First-principles data

Formula; Space group; System; experimental value; Method; Computed band-gap energy [eV]
rhombohedral AlGaN2; R-3m; +1.6% uniaxial strain along [0001], other dimensions held; -; DFT (PBE); 1.94
hexagonal AlCTiW; P6_3mc; -; -; WC; 0.00
cubic BrNa; Fm-3m; on the lattice of NaCl; unstrained BrNa (phase not stated): band gap = 7.13 eV (single crystal, 85 K, at zone centre, hydrogenic extrapolation of exciton lines, exciton series limit); HSE06@PBE; 5.97
trigonal C2Hf2NZr; P-3m1; -; -; r2SCAN meta-GGA; 0.00